DFT results

O7 Sn1 Sr1 Ta2 in I$\bar{4}$m2 by DFT (r2SCAN) => computed bandgap 0.76 eV
Ni2 Sr2 Zn15 in R$\bar{3}$m by DFT (r2SCAN) => R(450 nm) 65 %, R(550 nm) 67 %, R(633 nm) 68 %, R(650 nm) 68 %
La2 N6 Pa1 Pu1 in P2$_1$/c by DFT (r2SCAN) => formation energy per atom -1.48 eV/atom
C$_{14}$H$_{14}$N$_2$O$_5$ in P$\bar{1}$ by r2SCAN+rVV10 => atomic volume 8.9 Å3/atom
Bi2 Ge2 Zr5 in Cmce by DFT (r2SCAN) => ε$_2$^inter(0.5 eV) 59, ε$_2$^inter(0.75 eV) 44, ε$_2$^inter(1 eV) 37, ε$_2$^inter(1.25 eV) 26, ε$_2$^inter(1.5 eV) 20, ε$_2$^inter(2 eV) 15
NbRuAu in Cmcm by DFT (r2SCAN) => ε$_2$^inter(0.5 eV) 55, ε$_2$^inter(0.75 eV) 38, ε$_2$^inter(1 eV) 29, ε$_2$^inter(1.25 eV) 36, ε$_2$^inter(1.5 eV) 40, ε$_2$^inter(2 eV) 39
Ce2 Eu1 O6 Ra1 in Pmc2$_1$ by DFT (r2SCAN) => unscreened plasma frequency 0.12 eV, Fermi-surface rms average of v$_F$ 0.10 ×10⁵ m/s, ρ$_0$ × λ 340 ×10⁻¹⁶ Ω m², minimum unscreened plasma frequency 0.08 eV, maximum plasma frequency 0.17 eV, best-axis ρλ 183 ×10⁻¹⁶ Ω m²
As2 Hf1 Ti1 in R3m by DFT (r2SCAN) => resistivity–mean free path product along the worst axis 134 ×10⁻¹⁶ Ω m²
Cu1 Ga1 In1 in P4/nmm by DFT (r2SCAN) => real part of the dielectric function at 633 nm -6.8, imaginary part of the dielectric constant at a wavelength of 633 nm 39
monoclinic K$_2$SnCl$_6$ by r2SCAN+rVV10 => bandgap pressure coefficient α$_P$ -102 meV/GPa, computed volumetric deformation potential of the energy gap 1.67 eV, computed slope of the minimum direct gap vs. ln(V/V$_0$) 1.69 eV, bulk modulus under hydrostatic loading 16.3 GPa [experiment: K2SnCl6 (Fm-3m): bulk modulus = 14.3 GPa]
SrNiRh2Ga4 in R-3m by DFT (r2SCAN) => nearest-neighbour Ni–Ga distance 2.51 Å, nearest-neighbour Rh–Ga distance 2.53 Å, nearest-neighbour Sr–Ga distance 3.21 Å
In5Se in P4/mmm by DFT (r2SCAN) => In-5s N(E$_F$) per eV per In atom 0.096, In-5p N(E$_F$) per eV per In atom 0.25, Se-4p N(E$_F$) per eV per Se atom 0.16
Co1 Ru1 Ta1 in P6$_3$/mmc by DFT (r2SCAN) => mean Ta Bader volume 12.5 Å³, mean Co Bader volume 12.2 Å³, mean Ru Bader volume 16.1 Å³
Ba3 O9 Pa2 Sr1 in C2 by DFT (r2SCAN) => atomic volume 17.6 Å3/atom
RbScPo2 in R-3m by r2SCAN shifted to the HSE06 gap with spin–orbit coupling => computed absorption onset relative to the band gap 0.59 eV, energy at which direct absorption first reaches 10 per micrometre 1.66 eV, direct contribution to the absorption coefficient at 589 nm 23 per μm, ideal PCE at 0.5 μm absorber thickness (direct transitions only) 10.4 %
Hf1 Ni1 P1 Ta1 in P2$_1$/m by DFT (r2SCAN) => atomic volume 15.1 Å3/atom
Ca1 Li2 Pa1 Se4 in I$\bar{4}$m2 by DFT (r2SCAN) => net magnetic moment μ 0.00 μB/atom
Al5 Br2 La4 in Cmmm by DFT (r2SCAN) => CIELAB lightness L* 73, colour parameter a* -3, b* (CIELAB color) 6, colour coordinate C* (CIELAB) 7
La1 Pd1 Sb1 in P6$_3$/mmc by r2SCAN+rVV10 => average QTAIM charge of La 1.61 e, average QTAIM charge of Pd -0.84 e, average QTAIM charge of Sb -0.77 e
Cu11 Ga1 La1 in C2/m by DFT (r2SCAN) => formation energy per atom -0.10 eV/atom
Sb1 Sn3 Te2 in I4mm by r2SCAN+rVV10 => real part of the dielectric function at 633 nm -25, imaginary part of the dielectric constant at a wavelength of 633 nm 33
Ca2Ni4AlSn3 in P-4m2 by DFT (r2SCAN) => R(450 nm) 44 %, R(550 nm) 55 %, R(633 nm) 56 %, R(650 nm) 57 %
Er1 Na3 O8 V2 in P2$_1$/c by DFT (r2SCAN) => vanadium electric field gradient (V$_{zz}$) -1.07 ×10²¹ V/m², electric field gradient asymmetry η at the vanadium nucleus 0.47, magnitude of the V quadrupole coupling constant 1.35 MHz, highest ν$_{NQR}$(V) 0.283 MHz
Cl9 Rb1 W3 in P$\bar{3}$ by r2SCAN+U => mean Rb Bader volume 30.6 Å³, mean W Bader volume 14.9 Å³, mean Cl Bader volume 29.1 Å³